Simulation summary

Mg2MnN2 (C2/m); r2SCAN+rVV10; magnetic moment: 0.00 μB per atom
CaNb4O11 (P6322); DFT (r2SCAN); volume: 12.9 Å³ per atom
Bi4ZnO9 (P2/c); DFT (r2SCAN); formation energy: -1.11 eV per atom
Ca4Ga2O12PaTa (P-1), (001) slab; DFT (r2SCAN); surface energy: 0.98 J/m²